First-principles data

## Nb$_{2}$O$_{2}$F$_{3}$ (001) surface (space group C2/c, No. 15), 5.4 Å thick film
DFT (PBEsol) results
work function Φ: 4.67 eV